Calculated properties

Q: What does HSE give for a (110)-oriented slab of Zn4Cr (around 13 Å thick, {210} surface in the parent cubic setting, substitutional Ag on the outermost Zn sites)?
A: The theoretical Eg is 0.00 eV.

Q: What does r2SCAN+rVV10 give for a (110) slab of CuNi5 (P4/mmm) (3.5-Å-thick slab)?
A: The E_vac − EF is 4.99 eV.

Q: What does HSE give for a neutral In vacancy defect in AlInBSb3 (Imm2) (supercell of 30 atoms)?
A: The N(E) within ~0.4 eV of EF is 0.174 states/eV per atom.

Q: What does GGA-PBEsol give for InAlO2 (I4mm)?
A: The VRH shear modulus G is 37.59 GPa, the Hill Young's modulus EH is 101.3 GPa, the excess enthalpy over a mechanical mixture of I4/mmm InO and I4/mmm AlO is -38.52 meV atom⁻¹ and the VRH Poisson's ratio is 0.347.

Task: estimate the HSE result for Al3In2P4Sb (R3m).
Answer: theoretical lowest direct band-gap energy E_dir 1.268 eV

Q: What does GGA-PBEsol give for SnCuMgS4 (Imma)?
A: The N(E) within ~0.4 eV of EF is 0.631 states/eV per atom.

Task: estimate the PBEsol+D3 result for Sr4SeSI4 (C2/m) (remark: doubtful: it includes the strain energy of another functional's geometry).
Answer: excess enthalpy over a mechanical mixture of P-3m1 Sr2SI2 and P-3m1 Sr2SeI2 2.024 meV atom⁻¹

Task: estimate the r²SCAN result for a (100) film of V5Mo2 (about 9 Å thick ({332} on the underlying cubic axes), with Nb for the outermost V).
Answer: theoretical Eg 0.00 eV